First-principles data

Crystal, Space group, Case, Theory, Energy of formation [eV/atom]
rhombohedral Cs3AuSe2, "R-3c, no. 167", -, PBEsol, -0.96
tetragonal LaMnSbO, "P4/nmm, no. 129", -, PBE, -1.70
tetragonal Eu3Cu2P2N, "I4/mmm, no. 139", -, r²SCAN, -0.94
orthorhombic Cs2TeOF4, "Cmcm, no. 63", -, r²SCAN, -2.47
VBr4, P-43m, -, r2SCAN+U, -0.80
Ba2PbWO6, P21/c, -, r²SCAN, -2.55
tetragonal LuSCl, "P4_2/mmc, no. 131", -, r2SCAN+rVV10, -2.46
Cs2ZrI4Cl2, I4/mmm, -, r2SCAN+rVV10, -1.77
NaSnAs, P63mc, -, HSEsol, -0.37
cubic RhSeI, "F-43m, no. 216", -, r²SCAN, -0.47
rhombohedral MgZnTeSe, "R3m, no. 160", -, r2SCAN+rVV10, -0.97
orthorhombic cobalt monogermanide, "Pnma, no. 62", -, r²SCAN, -0.10
Cr3GaC, Pm-3m, no spin, r²SCAN, 0.20
Sr3MoO6, P21/c, -, PBE, -2.62
hexagonal TiCrGe, "P-62m, no. 189", -, r2SCAN+rVV10, -0.46
tetragonal TlIn3Se4, "I422, no. 97", -, r²SCAN, -0.62